{"compound": "Cs2Rb2OBr2", "space_group": "I4/mmm", "system": "point defect S_O, 1 out of 5", "method": "PBEsol", "ΔE_sub [eV]": 1.01}
{"compound": "Ti5Ge3", "space_group": "P6_3/mcm", "system": "point defect Cu_Ge, 1 out of 12", "method": "rev-vdW-DF2", "density of electronic states g(E) within roughly 0.4 eV on either side of the Fermi level [states/eV per atom]": 0.786}
{"compound": "Y3NiIn5", "system": "(10-10) film, thickness ≈ 13 Å, indices referred to the ordered cell", "method": "HSE06", "theoretical bandgap [eV]": 0.00}
{"compound": "Mg3ZnO4", "space_group": "Imm2", "system": "(100) surface, 5.2 Å film", "method": "HISS", "theoretical direct band gap [eV]": 4.558}